Computed values

Compound  Space group  Theory  Total magnetic moment per atom [μB per atom]
YB₂C₂  P4/mbm  PBE  0.00
Ca3AlSb3  Pnma  r2SCAN+rVV10  0.00